First-principles data

| crystal | symmetry | system | method | remark | result |
|---|---|---|---|---|---|
| Hf2MoPtSi2 | No. 26 | - | DFT-PBEsol | without LO-TO splitting | ω_max(Γ) 395 cm^-1 |
| AgBiF2S(100) surface | No. 63 | thickness t = 7.6 Å | WC | doubtful: the cells may differ in a second way, such as a distortion that only some of them made, so their differences needn't come from the stated change | calculated smallest valence-to-conduction band gap at the same k-point 2.802 eV |
| BaF5Y | No. 15 | Se at the F position (2-fold site), 1 out of 20 | DFT-HSE06 | - | calculated maximum gap around the Fermi energy 4.050 eV; calculated E_LUMO − E_HOMO 1.972 eV; total spin magnetic moment of the cell 1 μB; largest on-site spin moment 0.735 μB |
| ordered Cd0.375Zn0.625Se | No. 25 | neutral H at an interstitial site, 32-atom host supercell | DFT-PBEsol | doubtful: the moment doesn't fit the electron count, so bands are partly filled on this k-mesh | total spin magnetic moment of the cell 0.875 μB; largest on-site spin moment 0.340 μB |
| CdS3Zn2 | No. 160 | Sb at the Zn position (site 1 of 2), 1 out of 8 | DFT-r2SCAN | - | calculated maximum gap around the Fermi energy 0.546 eV; calculated E_LUMO − E_HOMO 0.048 eV |
| Ag2ZnAsS4 | I-4 | neutral Ag-on-As antisite, 32-atom cell, from the pure elements | DFT-HSE06 | doubtful: it includes the strain energy of another functional's geometry | ΔEf -0.48 eV |
| Mg4Zn4S5Te3 | P3m1 | - | DFT-PBEsol | - | calculated E_LUMO − E_HOMO 0.055 eV |
| Pb2SSnTe2 | No. 164 | P at the S position, 1 out of 4 | DFT-r2SCAN | - | lattice constant a 4.399 angstrom; unit-cell edge length c 11.02 angstrom; avg. dopant–NN distance (6 neighbors) 2.947 angstrom; per-atom volume change ΔV/V0 -1.159 % |